| compound | case | method | remark | net GPC (Si, 100 °C) [atoms/nm²] | net GPC (Ti, 100 °C) [atoms/nm²] | net GPC (Si, 200 °C) [atoms/nm²] | net GPC (Ti, 200 °C) [atoms/nm²] | net GPC (Si, 300 °C) [atoms/nm²] | net GPC (Ti, 300 °C) [atoms/nm²] |
|---|---|---|---|---|---|---|---|---|---|
| thermal ALD of TiSi2 on Si/Ti-terminated C54-TiSi2(131) (axes a < b < c) from Ti(N(CH3)2)3Cp, then Si3H8 | doses: 10 Pa for 2 s then 100 Pa for 10 s, with 5 s purges | a mean-field microkinetic model on r²SCAN+rVV10//rev-vdW-DF2 (worse than guessing on published processes) | this model missed its lab check; the precursor already loosens a ligand as it lands; the model has no sink for the precursor's carbon, so any that stays limits growth; saturation is unsure, as dense layers rebuild the surface; no growth of TiSi2, with solid SiC favoured; that may be false, as this functional puts deposition too far uphill | 0.00 | 0.00 | 0.00 | 0.00 | 0.012 | 0.0061 |